Simulation summary

We ran GGA-PBEsol on ZnCu3O4 (space group Pm-3m) (remark: doubtful: the cell and its end members may not have kept one structure) and found that its ΔE_mix vs. Fm-3m ZnO and Fm-3m CuO is 1.396 meV/atom.

When the O_B defect in CrB-type NiB (site fraction 1/12) is calculated with HSEsol, the DOS near E_F (about ±0.4 eV) is 0.215 states/eV per atom.